Calculations on an O atom (bonded to 2 Ga and 1 Zn; 3.64 Å from the defect) at an O vacancy (charge +2; the missing O was bonded to 1 Ga and 3 Zn; nearest metals Ga at 2.3 Å, Zn at 2.6 Å, Zn at 3.1 Å, Zn at 3.5 Å and Ga at 3.6 Å) in a-InGaZnO4 (low density, 5.53 g/cc) with HSE06 on r²SCAN geometries (remark: such values missed their lab check; a learned potential made the glass) yield a C_Q(¹⁷O) of 5.30 MHz.